Simulation summary

crystal  symmetry  system  measured  theory  result
MgNbCu4  F-43m  on the lattice of MgZrCu4  -  r2SCAN meta-GGA  electron-phonon coupling parameter 0.501; electron mean free path λ (300 K) 3.072 nm
MgGeP₂O₈  C2/m  uniaxial strain ε = +1% along [001]  -  DFT (PBEsol)  theoretical Eg 3.44 eV
FrK₂I₂Br  Cm  -  -  DFT (PBEsol)  GH 5.73 GPa; Young's modulus (Voigt–Reuss–Hill average) 14.77 GPa; VRH Poisson's ratio 0.288; aggregate compressional wave velocity VP 2.219 km s⁻¹; polycrystalline shear wave velocity 1.211 km s⁻¹
monoclinic Ga2S3  Cc  -  band gap = 3.2 eV  HSE06 hybrid DFT  theoretical Eg 2.95 eV
hcp Ag  P6₃/mmc  -  -  DFT-LDA  mean density of states in a window of roughly ±0.2 eV centred on EF 0.276 states/eV per atom; average Fermi velocity 13.43 10⁵ m/s
LiZnH₃  R3̄c  -  -  RPA@r2SCAN  formation energy per atom -0.10 eV per atom
davemaoite (CaSiO₃)  Pm3̄m  +4.5% (110) biaxial strain  -  optPBE-vdW  lowest zone-center optical phonon frequency (negative if imaginary) 94.66 cm-1
ZrMoSi₄C₆  Pmm2  -  -  HSE06 hybrid DFT  formation energy per atom -0.02 eV per atom
LaBr₂I  R3̄m  -  -  HSE06+D3(BJ)  theoretical Eg 3.29 eV
LuIn₃GaN₅  R3m  -  -  r2SCAN+rVV10  atomic volume 14.8 Å^3/atom
Hg₃Sb₂I₂  P1̄  -  -  DFT-LDA  lowest zone-center optical phonon frequency (negative if imaginary) 18.51 cm-1
PdInSn  Cmmm  -  -  HSE06 hybrid DFT  theoretical Eg 0.00 eV